Calculated properties

Crystal & Symmetry & System & Functional & Remark & ΔQ (+6/+5) [amu^½ Å] & Largest atomic displacement between the +6 and +5 charge states [angstrom] \\
\hline
monoclinic HfO2 & P21/c & interstitial Mo, net spin 0 μB at charge +6 and 1 μB at charge +5 & HISS & an unsure charge correction & 2.20 & 0.10 \\